{"compound": "F8 Lu2 Sr1", "space_group": "C2/m", "method": "r²SCAN", "shortest Lu–F bond length [angstrom]": 2.20, "shortest Sr–F bond length [angstrom]": 2.53}